Calculated properties

With r2SCAN+rVV10, we obtain for RbTl3(TeO3)2 (P6_3/m, #176) a Brillouin figure (n⁷p²/ρv)_max of 664.5 10⁻⁹ m² s/kg, a pressure coefficient of the mean refractive index of 54.86 10⁻³ per GPa, a maximum stress-optic coefficient of 51.8 per TPa and a highest AO figure of merit for longitudinal acoustic waves of 201.43 10⁻¹⁵ s³/kg.